DFT results

According to DFT (PBE), an isolated sheet of nickel phosphorus triselenide (remark: not the ground state) has a mean distance to the nearest neighbour of 2.296 Å, a height between the outermost atoms of 3.149 Å, a lattice constant a of 6.179 Å and a mean distance from Se to its nearest neighbour of 2.243 Å.
According to DFT (PBEsol), a (010)-oriented film of titanium monosilicide (approximately 7 Å thick, with Cu on the outermost Si sites) has a net moment of 0.0 μB/atom.